## CdHg2ZnTe4 [R3m]
r2SCAN results
E<sub>form</sub>: -0.4 eV/atom

## Cu<sub>2</sub>Au<sub>7</sub> intermetallic [P-31m]
r2SCAN results
calculated band gap: 0.0 eV

## delta-tungsten mononitride, +1.5% shear strain between [0001] and [1-100]
PET-OMat-S (machine-learned potential) results
remark: without LO-TO splitting
highest optical phonon frequency at Γ: 401 cm^-1

## calcium bismuth oxide (CaBi<sub>2</sub>O<sub>6</sub>) [P-31m]
PBEsol results
volume: 15 A^3/atom